{"compound": "iPrOH adsorbed on fluorinated monoclinic ZrO2(-111), with 18.0 F per nm²", "system": "coverage 0.75 per nm², intact", "method": "RPBE-D3//r2SCAN+rVV10", "remark": "not checked against measurements; the surface is metastable, as it has a lower form; a bond of the surface opens", "adsorption energy, negative when adsorption is favourable [eV]": -1.06}
{"compound": "aqueous [WO2(C2H3O2)(OH)(H2O)2]", "system": "distorted octahedral, singlet, ligand bound by 1 carboxyl O; ligand, in any protonation state: acetate", "method": "B3LYP-D4/C-PCM with no outer waters", "r(O–H) for the most positive H [angstrom]": 0.972, "ZPE [kJ mol⁻¹]": 315.9, "number of atoms coordinated to W": 6}